the reaction Si2H6* → 2 SiH3* on Ni/Si-terminated NiSi(111) precovered with 1.9 Me-amd per nm², 1.54 nm² cell, Me-amd: N,N'-dimethylacetamidinate by harmonic transition-state theory on r²SCAN+rVV10//rev-vdW-DF2 (remark: the same calculation in rev-vdW-DF2 missed its lab check on clean surfaces' barriers; the layer rearranges into a higher form than its reference, and a lower one may exist; the search may have missed a lower arrangement of the layer; the barrier may be far too high, as the top wasn't joined to the reactant; getting through the layer probably has a higher barrier; no saddle, as the path falls straight to the products) => lg(k_rev/s⁻¹) at 300 °C, site-normalised, unit coverages 1.3
the reaction SiI3OH* → SiI3* + OH* on Si-terminated hexagonal MoSi2(10-11) by harmonic transition-state theory on optB88-vdW//rev-vdW-DF2 (remark: the same calculation in rev-vdW-DF2 missed its lab check on barriers; the surface itself rearranges; an adsorbate has partly split) => lg(k_rev/s⁻¹) at 300 °C, site-normalised, unit coverages -2.9
reaction HfCp2Cl2* + SiI3* → HfCp2Cl* + SiClI3* on Si-terminated HfSi(210) (axes b < c < a) by harmonic transition-state theory on rev-vdW-DF2 (remark: this method missed its lab check on barriers; an adsorbate has partly split; a pose with a barely broken bond is lower; only an estimate, as no saddle converged) => lg(k_rev/s⁻¹) at 300 °C, site-normalised, unit coverages 4.5
reaction PtO(MeCp)* → Pt(MeCp)* + O* on Pt(111) by harmonic transition-state theory on rev-vdW-DF2 (remark: this method missed its lab check on barriers) => lg(k_rev/s⁻¹) at 300 °C, site-normalised, unit coverages 7.0
the reaction HI* → H* + I* on Si-terminated TaSi2(10-12) precovered with 7.9 Si per nm², 1.53 nm² cell by harmonic transition-state theory on optB88-vdW//rev-vdW-DF2 (remark: the same calculation in rev-vdW-DF2 missed its lab check on clean surfaces' barriers; the surface itself rearranges) => lg(k_rev/s⁻¹) at 300 °C, site-normalised, unit coverages 3.1
AlH(CH3)2* → Al(CH3)2* + H* over Al-terminated RuAl(100) in the presence of 6.5 CH3 per nm², simulation cell of 1.07 nm² in the surface plane by harmonic transition-state theory on r²SCAN+rVV10//rev-vdW-DF2 (remark: the same calculation in rev-vdW-DF2 missed its lab check on clean surfaces' barriers; the layer rearranges into a higher form than its reference, and a lower one may exist; an adsorbed state may be short-lived; the barrier may be too high, as the path starts above the reactants' lowest state) => lg(k_rev/s⁻¹) at 300 °C, site-normalised, unit coverages 4.1
the reaction Si2H6* → SiH3SiH2* + H* on Co/Si-terminated CoSi(100) precovered with 3.2 Me-amd per nm², 1.56 nm² cell, Me-amd: N,N'-dimethylacetamidinate by harmonic transition-state theory on rev-vdW-DF2 (remark: this method missed its lab check on clean surfaces' barriers; the layer rearranges into a lower form than its reference; the layer has a lower arrangement that the search missed) => lg(k_rev/s⁻¹) at 300 °C, site-normalised, unit coverages 12.1
SiH2I2* → SiHI2* + H* on the Ni-terminated (100) surface of δ-Ni2Si (b < a < c setting) with 2.9 CH2CHCH2/nm² preadsorbed, simulation cell of 1.05 nm² in the surface plane by harmonic transition-state theory on optB88-vdW//rev-vdW-DF2 (remark: the same calculation in rev-vdW-DF2 missed its lab check on clean surfaces' barriers; the layer rearranges into a higher form than its reference, and a lower one may exist) => lg(k_rev/s⁻¹) at 300 °C, site-normalised, unit coverages 10.7, log10(s_r) at 300 °C, with s_r the reactive sticking coefficient without blocking by the layer 0.0
SiH3Cl(a) → SiH3(a) + Cl(a) on Si-terminated Mo3Si(110) predosed to a coverage of 5.9 I atoms/nm², simulation cell of 1.35 nm² in the surface plane by harmonic transition-state theory on optB88-vdW//rev-vdW-DF2 (remark: the same calculation in rev-vdW-DF2 missed its lab check on clean surfaces' barriers; an adsorbed state may be short-lived) => lg(k_rev/s⁻¹) at 300 °C, site-normalised, unit coverages 10.8
formation of Mo(CO)3* and NH* from Mo(NH)(CO)3* on the Mo/N-terminated (001) facet of β-phase Mo2N by harmonic transition-state theory on rev-vdW-DF2 (remark: this method missed its lab check on barriers; a ligand is bound by another atom than usual) => lg(k_rev/s⁻¹) at 300 °C, site-normalised, unit coverages 8.9
the reaction Rh(MeCp)(chd)* + O* → Rh(MeCp)* + cyclo[CH(O)CHCH2CH2CHCH]* on Rh(100), chd: 1,3-cyclohexadiene by harmonic transition-state theory on r²SCAN+rVV10//rev-vdW-DF2 (remark: the same calculation in rev-vdW-DF2 missed its lab check on barriers; a ligand is bound by another atom than usual; an adsorbate's ring lies on the surface, and has nearly left its metal; the path may rise further; only an estimate, as no saddle converged) => lg(k_rev/s⁻¹) at 300 °C, site-normalised, unit coverages -13.1
reaction TaCp2(NH)* → TaCp2N* + H* on N-terminated ε-TaN(10-11) by harmonic transition-state theory on rev-vdW-DF2 (remark: this method missed its lab check on barriers; an adsorbate's ring lies on the surface, and has nearly left its metal) => lg(k_rev/s⁻¹) at 300 °C, site-normalised, unit coverages -4.7
Zn(C2H5)Cl(ads) → Zn(C2H5)(ads) + Cl(ads) on the Ni(111) surface by harmonic transition-state theory on r²SCAN+rVV10//rev-vdW-DF2 (remark: the same calculation in rev-vdW-DF2 missed its lab check on barriers; no saddle, as the path falls straight to the products; a reactant or product has no intact minimum) => lg(k_rev/s⁻¹) at 300 °C, site-normalised, unit coverages 8.0
reaction SiH2I2* → SiHI2* + H* on Si-terminated MnP-type RhSi(011) (axes b < a < c) precovered with 4.4 CH2CHCH2 per nm², simulation cell of 1.58 nm² in the surface plane by harmonic transition-state theory on optB88-vdW//rev-vdW-DF2 (remark: the same calculation in rev-vdW-DF2 missed its lab check on clean surfaces' barriers; the layer rearranges into a higher form than its reference, and a lower one may exist; the barrier may be too low, as DFT didn't follow the whole path) => lg(k_rev/s⁻¹) at 300 °C, site-normalised, unit coverages -2.2
dissociation of adsorbed H2 into 2 adsorbed H on Ru(10-15) precovered with 2.4 ethylbenzene per nm², 1.69 nm² cell, PhEt: ethylbenzene by harmonic transition-state theory on r²SCAN+rVV10//rev-vdW-DF2 (remark: the same calculation in rev-vdW-DF2 missed its lab check on clean surfaces' barriers; getting through the layer probably has a higher barrier; no saddle, as the path falls straight to the products) => lg(k_rev/s⁻¹) at 300 °C, site-normalised, unit coverages 1.4, log10(s_r) at 300 °C, with s_r the reactive sticking coefficient without blocking by the layer -0.8
SiBr2CH3(ads) → SiBrCH3(ads) + Br(ads) on the Mo(110) surface by harmonic transition-state theory on RPBE//rev-vdW-DF2 (remark: further bonds break past the saddle) => lg(k_rev/s⁻¹) at 300 °C, site-normalised, unit coverages -5.9